First-principles data

compound & case & method & remark & result \\
\hline
the gas-phase dissociative electron attachment e⁻ + CaH → Ca + H⁻ & - & B2GP-PLYP-D3(BJ)//ωB97X-D3(BJ) & not checked against measurements & thermodynamic threshold (T = 0 K) 1.05 eV \\
the second intermediate in the aqueous cleavage of the Ge-O bond of Ge(OH)2F-OSiH3 (a cluster model of SiGe's oxide) by HCl & 3 further explicit waters, etchant at 1 mol/L, its parts already together, associative path; at this point: adduct & B3LYP-D4/C-PCM & - & Ge–O(leaving group) distance 1.999 Å; internuclear separation R(Ge–Cl) of the new bond 2.186 Å; angle between the newly bound group and the leaving group at the reaction center 90 ° \\
amorphous 1:1:4 indium-gallium-zinc oxide & O atom (neighbours Ga at 1.81 Å (which has 4 O), Zn at 1.92 Å (4 O), Zn at 1.95 Å (4 O)), undefected host, quenched structure no. 4, broadening width 1 eV, energies corrected to reproduce the experimental peak in ZnO & LAK with a full core hole on r2SCAN geometries & such values missed their lab check; a learned potential made the glass & E$_{onset}$ (O K-edge, σ = 0.25 Mb) 532.25 eV; O K-edge XAS centroid (528–548 eV) 538.47 eV; O K-edge XANES peak energy (peak 1 of 3) 535.6 eV; O K-edge XAS peak position (peak 2 of 3) 540.2 eV; O K-edge absorption peak energy (3rd of 3 peaks) 546.7 eV \\
amorphous Si3N4 & reaction Si-N + NH3 → Si-NH2 + H-N of one molecule with one Si-N bond, at one 1.74 Å bond picked as typical, with the attacked Si bonded to 4 N, and the leaving N to 3 Si at angles of 109° and 130° to the bond, in the product & r2SCAN+rVV10 & a learned potential made the glass; other bonds change too; the attacked bond doesn't fully break & Si(attacked)–N(leaving) distance 1.88 Å; distance of the molecule's nitrogen atom from the attacked silicon atom 1.95 Å; distance between the N of the molecule and the transferred H 3.47 Å; leaving N–transferred H separation 1.05 Å \\